DFT results

MACE-MPA-0 (machine-learned potential) predicts that orthorhombic HfO8Si2Sn (Immm, orthorhombic) has a B0 of 226 GPa.
DFT (PBEsol) gives rhombohedral O3PbTi (R3m, rhombohedral) (remark: doubtful) a shortest Pb nearest-neighbor distance of 2.520 Å.
MS2 gives rhombohedral Ga10MoNb (R-3, rhombohedral) a theoretical electronic band gap of 0.00 eV.
HSE06@PBE predicts that a nanosheet of CaCl4Zn (+1.5% biaxial strain in its plane) has a theoretical electronic band gap of 5.40 eV.